polar orthorhombic (Pca21) ZrO2, (001) film at -3% biaxial strain, uniform polarization reversal through the tetragonal structure by r²SCAN+rVV10 (remark: not checked against measurements) → ferroelectric switching barrier 49.2 meV per formula unit, ferroelectric polarization P_s along c, half of the total reversal 2P_s 64.3 μC cm⁻²
tantalum nitride (P-6m2), interstitial C (C_i) diffusion, stable configuration: substitutional C on the N sublattice plus the ejected N atom by RPBE on rescaled r²SCAN geometries (remark: not checked against measurements; a lower path may have been missed) → migration barrier for 3D diffusion without ZPE correction 2.96 eV, 3D diffusion barrier with r2SCAN zero-point correction 2.93 eV
amorphous Ga-Zn oxide (Ga:Zn = 5:1), Ga atom (bonded to 5 O at 1.86 to 2.06 Å), defect-free, quenched sample 2 by DFT-r2SCAN (remark: such values missed their lab check; a learned potential made the glass) → ⁷¹Ga quadrupolar coupling constant C_Q -17.2 MHz, asymmetry parameter of the nuclear quadrupole interaction 0.51
a Si dangling bond (backed by three O) near the interface of SiO2 on Si(001) (model 3), 3.6 Å into the amorphous SiO2 from interface 2, total charge 0, reaction: Si• + HCl → Si-Cl + H by r²SCAN + transition-state theory with a kT/h prefactor (remark: one path at one site in one model; the released atom ends up bonded, not free; not checked against measurements) → log10 of the forward rate constant (s⁻¹) from the ZPE-corrected barrier at 125 °C 7.1, log10 of the forward rate constant (s⁻¹) from the ZPE-corrected barrier at 400 °C 9.7